First-principles data

## tetragonal Nb4FeP [#124]
DFT (PBEsol) results
formation energy: -0.45 eV per atom

## rhombohedral ordered Hg0.2Cd0.8S [#160]
a photovoltaic cell's simulation (drift-diffusion, with HSE06's gap and AMSET on r2SCAN's bands) results
monochromatic cell efficiency η at 450 nm: 33.1 %
FF (laser, λ = 450 nm): 84 %
Jsc/Pin (450 nm laser): 340 mA/W
open-circuit photovoltage under laser excitation at 450 nm: 1.16 V